| Compound | Space group | System | Method | Result |
|---|---|---|---|---|
| PdAl2 | No. 225 | - | PET-OMAD-S (machine-learned potential) | mean atomic volume 17.0 A^3/atom |
| MnBiSbTe4 | R3m | sheet, 2 layers | PBE+D3(BJ) | cleavage energy 0.46 J/m2 |
| Ir2RhCo9 | No. 189 | - | DFT (PBE) | ρ 11.70 g cm⁻³; avg. NN distance rNN 2.501 Å; a-axis lattice constant 4.515 Å; c-axis lattice parameter 8.183 Å; mean bond length at the Ir site for 12-fold coordination 2.610 Å; mean bond length at the Rh site for 12-fold coordination 2.611 Å |
| Fe2CoNi | P4/mmm | - | BLYP | net magnetic moment μ 1.94 μB/atom |